DFT results

| crystal | symmetry | method | mean atomic volume [Å^3/atom] |
|---|---|---|---|
| tetragonal Pb3HgS4 | #123 | vdW-DF | 27.7 |
| trigonal LiIrS2 | #156 | PET-OMat-S (machine-learned potential) | 17.4 |
| SrCa2Te2Se | C2/m | r2SCAN meta-GGA | 32.0 |
| tetragonal ScMnRh2 | #123 | r2SCAN meta-GGA | 15.2 |